First-principles data

formula; symmetry; case; method; result
NbHfRu4Si4; P4/mmm, No. 123; -; DFT (r2SCAN); "density 8.650 g/cm³; mean distance to the nearest neighbour 2.471 Å; lattice constant a 4.033 Å; lattice constant c 9.300 Å; mean distance from the Nb site to its 18 nearest neighbours 3.120 Å"
Rh2NiCu2Al5; C2/m; +1.6% uniaxial strain along [010]; LAK; density of states within about 0.2 eV of the Fermi level 0.291 states/eV per atom
HgCdTe2; R3m, No. 160; -; RPBE; theoretical band gap 0.00 eV
Si7C6Ge; Cm, No. 8; at 8 GPa; DFT (r2SCAN); density of states within about 0.4 eV of the Fermi level 0.143 states/eV per atom
MgZn3O4; Pm; -; SevenNet-0 (machine-learned potential); energy relative to the Pmn21 order -0.607 meV/atom
ZnHgS2; P3m1, No. 156; -; DFT (r2SCAN); lowest optical phonon at the zone centre (negative if imaginary) 39.90 cm⁻¹
C15 W2Hf; Fd-3m, No. 227; +1% [111] uniaxial strain; PET-OMat-S (machine-learned potential); "energy relative to the unstrained cell 1.415 meV/atom; uniaxial stress, positive in tension 2.464 GPa"
CoFeMo4B4; P4/m, No. 83; +1% isotropic strain within the (110) plane; DFT (LDA); magnetic moment 0.20 μB per atom
EuCd2As2; P-3m1; on the lattice of BaCd2As2; DFT (PBEsol); "mean distance to the nearest neighbour 2.844 Å; mean distance from the Eu site to its 6 nearest neighbours 3.208 Å"
V3TiO8; P2/m, No. 10; -; DFT (PBEsol); "lattice constant a 4.553 Å; lattice constant b 2.843 Å; lattice constant c 9.127 Å; density 4.620 g/cm³; mean distance to the nearest neighbour 1.903 Å; β of the conventional cell 90.33 °"
Sn2TiC3; P3m1, No. 156; -; TPSS; density of states within about 0.2 eV of the Fermi level 0.504 states/eV per atom
AgHgO; F-43m, No. 216; -; DFT (PBE); volume 17.3 Å³ per atom